| Compound | Symmetry | System | Theory | Remark | Result | observed |
|---|---|---|---|---|---|---|
| Fe5CuSe6 | R-3 | - | PW91 | - | density of states within about 0.4 eV of the Fermi level 0.962 states/eV per atom; spin polarisation near the Fermi level -35.29 %; largest spin moment on one atom 2.614 μB | - |
| W3S8 | Cmmm | - | PBE | - | density of states within about 0.4 eV of the Fermi level 0.525 states/eV per atom | - |
| ReTiW2S8 | P3m1 | +2% uniaxial strain along [11-20], other dimensions held | PBE+D3(BJ) | doubtful | density of states within about 0.4 eV of the Fermi level 0.288 states/eV per atom; spin polarisation near the Fermi level 12.11 %; largest spin moment on one atom 0.322 μB | - |
| TaWTi6C8 | P2/m | -1.5% uniaxial strain along [010] | PBEsol | - | density of states within about 0.4 eV of the Fermi level 0.261 states/eV per atom; energy relative to the unstrained cell 3.639 meV/atom; uniaxial stress, positive in tension -7.775 GPa | - |
| FeCo | Imma | - | r²SCAN+rVV10 | - | density of states within about 0.4 eV of the Fermi level 0.795 states/eV per atom; spin polarisation near the Fermi level -67.95 %; largest spin moment on one atom 2.927 μB | FeCo (Pm-3m): ordered moment 2.9 μB (for Fe, ordered alloy, neutron diffraction and magnetometer) |
| CrLaGe3 | P6_3/mmc | no spin | PBE | - | density of states within about 0.4 eV of the Fermi level 0.654 states/eV per atom; energy relative to the ferromagnetic start 181.6 meV per Cr atom | - |
| Al3Hf2C4 | P6_3/mmc | - | revPBE | - | density of states within about 0.4 eV of the Fermi level 0.099 states/eV per atom | - |
| TiHf2WS5Se3 | Pm | - | r²SCAN+D3(BJ) | - | density of states within about 0.4 eV of the Fermi level 0.329 states/eV per atom | - |
| ZrHf2C3 | P2/m | - | r2SCAN | - | density of states within about 0.4 eV of the Fermi level 0.124 states/eV per atom | - |
| MoTiNb2S8 | Cm | - | PBEsol | - | density of states within about 0.4 eV of the Fermi level 0.367 states/eV per atom | - |
| Pb3C2Ge | P6_3mc | - | r²SCAN+D3(BJ) | - | density of states within about 0.4 eV of the Fermi level 0.256 states/eV per atom | - |
| TiMo3S5Se3 | P3m1 | - | rVV10 | - | density of states within about 0.4 eV of the Fermi level 0.195 states/eV per atom | - |
| ScB7N8 | Imm2 | - | vdW-DF | doubtful | density of states within about 0.4 eV of the Fermi level 0.087 states/eV per atom | - |
| W2S3Se | P3m1 | - | rev-vdW-DF2 | doubtful | density of states within about 0.4 eV of the Fermi level 0.376 states/eV per atom | - |
| RuMo3Si8 | Cmmm | on the lattice of RuCo3Si8 | PBEsol | - | density of states within about 0.4 eV of the Fermi level 0.556 states/eV per atom | - |
| Ti8Si5Ge3 | Pm | - | LAK | - | density of states within about 0.4 eV of the Fermi level 0.637 states/eV per atom | - |
| CoPtSi4 | R-3m | at 16 GPa | LAK | - | density of states within about 0.4 eV of the Fermi level 0.180 states/eV per atom | - |
| Sn2TiZrTe8 | P2/m | -0.8% biaxial strain in the (100) plane | LDA | - | density of states within about 0.4 eV of the Fermi level 0.577 states/eV per atom; energy relative to the unstrained cell 0.752 meV/atom; mean in-plane stress, positive in tension -0.508 GPa | - |
| Ti2Ta2VZrC6 | P3m1 | -3% biaxial strain in the (0001) plane | PBEsol | - | density of states within about 0.4 eV of the Fermi level 0.302 states/eV per atom; energy relative to the unstrained cell 37.37 meV/atom; mean in-plane stress, positive in tension -19.78 GPa | - |
| CuO (copper(II) oxide) | P6_3/mmc | +3% biaxial strain in the (0001) plane, other dimensions held | LDA | doubtful: it relaxed to a cell whose proportions differ from the given one's by over 8% | density of states within about 0.4 eV of the Fermi level 1.039 states/eV per atom; energy relative to the unstrained cell 30.29 meV/atom; mean in-plane stress, positive in tension 12.60 GPa | - |
| Hf5Ge3 | P6_3/mcm | -0.5% biaxial strain in the (10-10) plane | AM05 | - | density of states within about 0.4 eV of the Fermi level 0.486 states/eV per atom | - |
| V2WMoS8 | P-6m2 | -0.75% biaxial strain in the (0001) plane | rev-vdW-DF2 | - | density of states within about 0.4 eV of the Fermi level 0.333 states/eV per atom; spin polarisation near the Fermi level -13.39 %; largest spin moment on one atom 0.604 μB; energy relative to the unstrained cell 1.749 meV/atom; mean in-plane stress, positive in tension -1.907 GPa | - |
| WMoN2 | P-6 | - | r2SCAN | - | density of states within about 0.4 eV of the Fermi level 0.775 states/eV per atom | - |
| ZnCuO2 | P3m1 | +2.25% shear strain between [1-100] and [0001] | r²SCAN+D4 | - | density of states within about 0.4 eV of the Fermi level 0.683 states/eV per atom | - |